Calculated properties

Task: estimate the rVV10 result for ZrMo2Se2Te4 in P3m1.
Answer: E_f -0.49 eV/atom

Task: estimate the DFT (r2SCAN) result for CsTlIn2ICl3 in P1 (ordering with P1 symmetry, 45% of pairs unlike).
Answer: E_f -1.25 eV/atom

Task: estimate the MS-PBEl result for Sr2Mn3Sb2O2 in I4/mmm (spins ferromagnetic) (remark: doubtful: it includes the strain energy of another functional's geometry).
Answer: E_f -1.20 eV/atom

Task: estimate the DFT (r2SCAN) result for WSb2 in Pa-3.
Answer: E_f 0.84 eV/atom

Q: What does DFT (LDA) give for NiAuSn in I4/mmm (remark: doubtful: it includes the strain energy of another functional's geometry)?
A: The E_f is -0.07 eV/atom.

Q: What does SevenNet-0 (machine-learned potential) give for Sc2NbSbO8 in Cmmm?
A: The E_f is -2.67 eV/atom.

Q: What does SevenNet-0 (machine-learned potential) give for Ba2CaTaSe6 in C2/m?
A: The E_f is -1.46 eV/atom.

Q: What does MACE-MPA-0 (machine-learned potential) give for Mn7Cr in I4/mmm?
A: The E_f is 0.01 eV/atom.

Task: estimate the DFT (LDA) result for Ca5In4Sn in P4/mmm (remark: doubtful: it includes the strain energy of another functional's geometry).
Answer: E_f -0.57 eV/atom

Q: What does DFT (r2SCAN) give for SrMoSe4 in I4_1/amd?
A: The E_f is -0.96 eV/atom.

Q: What does DFT (r2SCAN) give for AgSnSb in P3m1?
A: The E_f is 0.14 eV/atom.

Task: estimate the MACE-MPA-0+D3(BJ) (machine-learned potential) result for SrCa3SiGe in Cm.
Answer: E_f -0.59 eV/atom